Calculated properties

restructured clean m-HfO2(001) after adsorption of 5.7 HCl molecules per nm², reaction HCl(g) → HCl(surface, split or whole), 1.05 nm² supercell / rev-vdW-DF2//r2SCAN+rVV10 (remark: not checked against measurements; a rebuilt layer, which a real surface needn't reach) / mean reaction energy (from zero up to this coverage) -1.51 eV / mean reaction energy (from 2.8 per nm² up to this coverage) -1.11 eV
non-crystalline InGaZnO4, Zn atom (bonded to 5 O; 3.80 Å from the defect) at an O vacancy (charge 0; the missing O was bonded to 1 In, 1 Ga and 1 Zn; nearest metals In at 1.6 Å, Ga at 1.6 Å, Zn at 2.7 Å, Zn at 3.1 Å and Ga at 3.4 Å) / HSE06 on r2SCAN geometries (remark: such values missed their lab check; a learned potential made the glass) / quadrupole coupling C_Q of ⁶⁷Zn 11.8 MHz
methylated amorphous SiO2 as a model for SiOCH, with 2.8 Si–CH3 nm⁻² and 1.4 OH nm⁻², reaction OH* + toluidine → C7H8N* + H2O (toluidine = p-toluidine), 1.45 nm² slab cell, gas phase at 10 Pa / transition-state theory on r2SCAN+rVV10 (remark: this method missed its lab check on sticking probabilities; one patch of a glass that a learned potential made; the slab may have a lower form) / Arrhenius activation energy of the reaction from the adsorbed state (250 °C) 1.83 eV / log10 of the prefactor of the reaction from the adsorbed state in s⁻¹ (250 °C) 12.0 / log10 of the rate constant of the reaction from the adsorbed state in s⁻¹ (250 °C) -5.6 / log10 of the reverse rate constant in s⁻¹ (250 °C) 0.9 / log10 of the reaction probability per collision (250 °C) -15.1
Si-O hydrolysis by H2O (aqueous, HSQ cluster model SiH2(OH)-OSiH3), pure water, 3 explicit water molecules added, via the associative pathway / r2SCAN-D4/SMD//B3LYP-D4 (remark: this method missed its lab check; in ωB97M-V/SMD it lies below a neighboring minimum, so is no barrier from that side) / Gibbs energy of the first transition state relative to the separated reactants (Si-O forms and 2 H transfers, 25 °C) 62.4 kJ/mol / Gibbs energy of the second transition state relative to the separated reactants (Si-O breaks and H transfer, 25 °C) 63.5 kJ/mol
osbornite (TiN), C interstitial, lowest-energy state along the hop path / RPBE (remark: not checked against measurements) / lowest principal value of the elastic dipole (positive if it expands the crystal) 13.8 eV / middle principal value of the elastic dipole (positive if it expands the crystal) 22.5 eV / highest principal value of the elastic dipole (positive if it expands the crystal) 22.5 eV
the reaction Ru(tmm)(CO)3* → Ru(tmm)(CO)2* + CO* on Ru(0001) precovered with 7.5 H per nm², 1.59 nm² cell, tmm: trimethylenemethane / r2SCAN+rVV10//rev-vdW-DF2 (remark: the same calculation in rev-vdW-DF2 missed its lab check on clean surfaces' barriers; no saddle, as the path falls straight to the products) / energy of the proposed path's top relative to the gas-phase reactant -3.63 eV
single Mg impurity atom in densified SiO2 glass, net charge +2, mean of the cells / r2SCAN meta-GGA (remark: the glass is a bond-switching model) / Bader charge of Mg (at the transition state of migration) 1.80 e / net spin moment (at the transition state of migration) 0 μB / distance from Mg to its nearest atom (at the transition state of migration) 1.99 Å / strain energy of the glass (at the transition state of migration) 1.98 eV
O at the Σ13 (510)[001] symmetric tilt grain boundary in bcc Mo, interstitial, 3.95 solute atoms per nm² / r2SCAN + Landauer transport (remark: this method missed its lab check on pure metals' clean boundaries; the solute changed the boundary's structure; may not be converged) / specific resistance added to the clean boundary's 0.443 fΩ m² / specific resistance 1.03 fΩ m² / mean electron reflection probability 56.0 % / Landauer conductance per area 0.5434 ×10¹⁵ S/m²
stepped silicon (001)-(2×1) surface, rebonded SB edge structure, all other surface sites capped by H, reaction PH3(g) → PH2* + H* (dissociative adsorption) at the two atoms of the upper terrace's last dimer (bare Si and bare Si), 4.73 nm² supercell / transition-state theory on r2SCAN+rVV10 (remark: this method missed its lab check on barriers) / log10 of the rate constant of crossing the barrier in s⁻¹ (from the adsorbed state, 800 °C) 10.4 / log10 of the rate constant of crossing the barrier in s⁻¹ (from the adsorbed state, 1000 °C) 10.7
hydroxyl-covered α-Al2O3(0001) surface bearing 15.3 bridging OH groups nm⁻², reaction Ru(chd)(CO)3 → Ru(chd)(CO)2* + CO (neutral ligand's displacement; chd = 1,3-cyclohexadiene), 1.37 nm² supercell / r2SCAN+rVV10 (remark: the saddle may be that of another motion) / zero-point correction to the activation barrier (from the adsorbed state) -0.06 eV / zero-point correction to the transition-state energy (relative to the separated reactants) -0.06 eV
shorted metal-ferroelectric-metal structure of Pca2_1 Hf0.5Zr0.5O2(111) with Ru(0001) as top and bottom electrodes, hcp ruthenium strained onto a cation-ordered film of 6 cation planes, sharp-interface monodomain model, P relative to the cubic CaF₂-type structure, 1/2 fluorine atom inserted per terminal cation at the upper interface, polarized from bottom to top / TASK on r2SCAN+rVV10 geometries (remark: the same calculation in HSE06 missed its lab check) / electron barrier (interface that the polarization points away from) 2.26 eV / electron barrier (interface that the polarization points toward) 2.55 eV / hole barrier (interface that the polarization points away from) 3.11 eV / hole barrier (interface that the polarization points toward) 2.82 eV
wurtzite ZnO (P63mc), As on O's site, charge -1, no free-carrier scattering, 1e20 defects/cm³ / r2SCAN + T-matrix and Boltzmann transport (remark: this method missed its lab check on dopants that give free carriers; the defect's scattering is probably a little low) / lattice thermal conductivity at 300 K (perpendicular to c) 26.6 W/(m K) / lattice thermal conductivity at 300 K (along c) 30.9 W/(m K)